Simulation summary

1. trigonal RbCdTlCl$_{6}$ in P312: MS-PBEl computed lowest direct band-gap energy E$_{dir}$ 2.685 eV
2. HfRhCuZn in I-4m2: r²SCAN ρλ perpendicular to the c-axis 28.11 10⁻¹⁶ Ω m², c-axis resistivity–mean free path product 83.21 10⁻¹⁶ Ω m²
3. NaBC in P-6m2: PBEsol+D3(BJ) θ$_{D}$ from elastic constants 1026 K
4. tetragonal Cd$_{5}$S$_{2}$Te$_{3}$ in I$\bar{4}$m2: LDA m$_{e}$* 0.06 m_e
5. MgCd4ZnS6 in P3m1: PET-MAD-S 1.6 (machine-learned potential) softest optical mode frequency at q = 0 (negative if unstable) 27.54 1/cm, lattice thermal conductivity at room temperature, averaged over x, y and z 7.335 W m-1 K-1, phonon thermal conductivity perpendicular to the c-axis at room temperature 7.771 W m-1 K-1, lattice contribution to the c-axis thermal conductivity at room temperature 6.463 W m-1 K-1, lattice thermal conductivity (κ$_{xx}$ + κ$_{yy}$ + κ$_{zz}$)/3 at room temperature with one isotope per element 7.585 W m-1 K-1
6. tetragonal Hg$_{4}$S$_{2}$SeTe in I$\bar{4}$: Stillinger-Weber (force field) atomic volume 27.8 Å³ per atom
7. hexagonal CuRhO$_{2}$ in P6$_{3}$/mmc: r²SCAN mass density 7.010 g/cc, average distance from each atom to its closest neighbor 1.887 Å, a 3.088 Å, lattice parameter c 11.38 Å, average of the 2 shortest interatomic distances from the Cu site 1.833 Å
8. rhombohedral Ga$_{2}$PbBr$_{6}$ in R3, (0001) in-plane biaxial strain of -4.5%: HSE06+D3 softest optical mode frequency at q = 0 (negative if unstable) 17.75 1/cm